* mercury telluride, (110)-cut slab, ~12 Å thick, outermost Te replaced by Se: LDA ionization energy 5.28 eV
* InGaNAs [R3m], (11-20) surface, 5.7 Å film: r2SCAN ionization energy 5.18 eV